hybrid DFT (HSE06) predicts that a (11-20)-oriented surface of rhombohedral NaZrS2 [No. 166] (9.1 Å film) (remark: doubtful: it includes the strain energy of another functional's geometry) has a surface energy per unit area of 0.67 J/m^2. DFT (PBEsol) predicts that a neutral hafnium vacancy (VHf) in cubic ScHf3N4 [No. 221] (32-atom cell) has a mean density of states in a window of roughly ±0.4 eV centred on E_F of 0.227 states/eV per atom. hybrid DFT (HSE06) predicts that a (110)-oriented surface of tetragonal Nb5Mo [No. 123] (4.6 Å film) has a work function of 4.46 eV. DFT (PBEsol) gives Ir substituting for Al in A15 Nb3Al [Pm-3n] (1 in 8) an energy of substitution of -1.35 eV. hybrid DFT (HSE06) predicts that trigonal BaSr2Ca4 [No. 156] has a mean density of states in a window of roughly ±0.2 eV centred on E_F of 0.968 states/eV per atom. DFT (PBEsol) predicts that cubic B4As3P [No. 215] has a hole eff. mass (directional harmonic avg.) of 0.252 m₀, a modulus of rigidity (Hill average) of 136.0 GPa, a Young's modulus (Voigt–Reuss–Hill average) of 312.7 GPa, a highest phonon frequency at q = 0 for the cell used in the calculation of 748.9 cm-1, a median optical excitation energy of 5.611 eV and an E_mix (ref. BP and BAs, both F-43m) of 10.41 meV atom⁻¹. DFT (LDA) gives a chlorine atom occupying an oxygen lattice site (Cl_O) (site 4 of 8) in monoclinic NbWV2O8 [No. 8] (1 in 24) a mean density of states in a window of roughly ±0.4 eV centred on E_F of 0.447 states/eV per atom, a spin polarization ratio near the Fermi energy of 58.45 %, a total spin magnetic moment of the cell of 14.65 μ_B and a max. atomic spin moment m_s of 2.123 μ_B. DFT (PBEsol) gives Sr4Fe3IrSi4 [P-4m2] a lattice parameter a of 4.040 angstrom and a cell length c of 16.84 angstrom. DFT (r2SCAN) gives tetragonal LuAlH4F2 [No. 139] an electron effective mass of 0.70 m₀. DFT (PBEsol) gives a (110)-oriented surface of tetragonal PdNi2Al3 [No. 123] (8.2 Å film) a surface energy per unit area of 1.65 J/m^2. DFT (LDA) gives a (11-20)-oriented surface of delafossite ScCuO2 [No. 166] (9.6 Å film) a valence band maximum below the vacuum level of 4.74 eV. DFT (PBEsol) predicts that a neutral Bi vacancy in Sc2Zr2BiAs [I4mm] (30-atom cell) has a mean density of states in a window of roughly ±0.4 eV centred on E_F of 0.944 states/eV per atom. hybrid DFT (HSE06) gives monoclinic Sn2Si5 [No. 12] a lattice parameter a of 17.70 angstrom, a unit-cell edge length b of 4.067 angstrom, a cell length c of 9.977 angstrom, a theoretical density of 3.766 g/cm3, an average nearest-neighbour interatomic distance of 2.411 angstrom and a ∠(a, c) of the conventional cell of 111.9 degrees. DFT (r2SCAN) gives triclinic Sr3Ca15Bi2Te16 [No. 1] (far pair) (remark: doubtful: the cells may be in different spin or electronic states, so their differences needn't come from the stated change) a defect–defect interaction energy (negative if attractive) of -0.194 eV. MACE-MPA-0 (machine-learned potential) gives Co2SnGe [P21/c] a volume of 15.0 A^3/atom. rVV10 predicts that tetragonal BaAu3Ge [No. 129] has a formation energy from the elements of -0.56 eV atom⁻¹.